Simulation summary

Q: What does a mean-field microkinetic model on r²SCAN+rVV10//rev-vdW-DF2 (worse than guessing on published processes) give for thermal ALD of ZrAl3 on Al-terminated D023 ZrAl3(110) by sequential exposure to ZrI4, Al(CH3)2Cl and H2 (doses: 10 Pa for 2 s then 100 Pa for 10 s then 100 Pa for 10 s, with 5 s purges) (remark: this model missed its lab check; saturation is unsure, as dense layers rebuild the surface; the cycles deposit an excess of the co-reactant's metal, off the film's composition, with solid C favoured; the amount may depend on the film's assumed reach; the co-reactant alone keeps depositing its own metal)?
A: The net growth per cycle of aluminum at a deposition temperature of 400 °C is 150 atoms/nm² and the net growth per cycle of zirconium at a deposition temperature of 400 °C is 5.9 atoms/nm².

Q: What does a mean-field microkinetic model on r²SCAN+rVV10//rev-vdW-DF2 (worse than guessing on published processes) give for thermal ALD of CuAl2 on Al/Cu-terminated θ-CuAl2(101) from [CuI]3, then Al(CH3)3, then H2 (doses: 10 Pa for 2 s then 100 Pa for 10 s then 100 Pa for 10 s, with 5 s purges) (remark: this model missed its lab check; growth may be false or begin too cold, as the functionals may put it too far downhill; growth from the precursor alone may be false; saturation is unsure, as dense layers rebuild the surface; unlimited, CVD-like growth from an endless supply of gas, off the film's composition, with solid CuI favoured)?
A: The net growth per cycle of aluminum at a deposition temperature of 100 °C is 0.00 atoms/nm² and the net growth per cycle of copper at a deposition temperature of 100 °C is 74 atoms/nm².